Computed values

compound	space group	method	net spin moment [μ_B/atom]
cubic CoNi3H8	Pm-3m	PBEsol	0.00